W_Sc at the Σ11 (113)[1-10] STGB in L1₂ Al3Sc, solute coverage 0.9 atoms/nm²
functional: PBEsol
remark: not checked against measurements
segregation energy from the same sort of site in bulk Al3Sc (negative if bound) (most stable site): -0.81 eV